Calculated properties

Compound; System; Method; Remark; Result
Rh single atom on defective free-standing 1H-MoS2 monolayer with a four-atom vacancy (1 Mo + 3 neighbouring S) cut from the upper side; at the saddle point for penetration through the sheet; r²SCAN+rVV10; the top is a crossing of two electronic states; "vertical displacement from the sheet midplane, upward positive -0.18 Å; Rh Bader charge 0.00 e; Hirshfeld magnetic moment of Rh 0.41 Bohr magnetons; total magnetic moment 3 Bohr magnetons; closest Rh–S distance 2.28 Å; closest Rh–Mo distance 3.09 Å"
single Mo atom on unsupported 1H-phase MoS2 monolayer with one substitutional O at an upper-face S site; at the saddle point for penetration through the sheet; r²SCAN+rVV10; -; "vertical displacement from the sheet midplane, upward positive 0.27 Å; Mo Bader charge 1.20 e; Hirshfeld magnetic moment of Mo 0.00 Bohr magnetons; total magnetic moment 0 Bohr magnetons; closest Mo–O distance 2.10 Å; closest Mo–S distance 2.31 Å"